Formula; Symmetry; System; Theory; Remark; Total magnetic moment per atom [μB per atom]; measured
tetragonal CeNi2Ge2; I4/mmm; (100) slab, slab thickness = 6.1 Å; DFT-PBEsol; -; 0.1; -
CdI2-type FeBr2; P-3m1; sheet, 3 layers; rev-vdW-DF2; -; 1.3; -
cubic MnFePtGa; F-43m; (110) slab, slab thickness = 4.2 Å; DFT-PBEsol; -; 1.7; -
rhombohedral NiBr2; R-3m; 2D sheet, 3-layer stack; PBE+D3(BJ); -; 0.7; -
FeSb2; -; (010) film, about 13 Å thick, with Sn for the outermost Sb; DFT-PBE; -; 0.3; -
cubic CuNi3; Pm-3m; -; DFT-PBE; doubtful; 0.4; -
tetragonal Ti2CrN3; I4/mmm; (110) slab, slab thickness = 6.3 Å; DFT (LDA); -; 0.4; -
Co; -; thin (0001)-oriented layer, approximately 10 Å thick, with Ir on the outermost Co sites; DFT-PBEsol; -; 1.1; -
tetragonal Fe2B; I4/mcm; -; revPBE; -; 1.1; saturation moment per atom 1.27 μB (CuAl2 type)
HfTi2VO8; Cm; -; DFT (r2SCAN); -; 0.1; -
Al; -; thin (0001)-oriented layer, approximately 7 Å thick, with Co on the outermost Al sites; DFT-PBE; doubtful; 0.5; -
monoclinic Pd3Ni; C2/c; (001) slab, slab thickness = 4.4 Å; vdW-DF-cx; -; 0.4; -
hexagonal RhCo; P-6m2; (11-20) slab, slab thickness = 7.9 Å; vdW-DF-cx; -; 1.2; -
CsCrAsPTe7; P1; -; SCAN; -; 0.3; -
FeNi4; C2/m; (100) surface, 10.8 Å film; optB88-vdW; -; 1.1; -
hexagonal MgMn6Al3As3; P-6m2; -; DFT-PBE; -; 1.0; -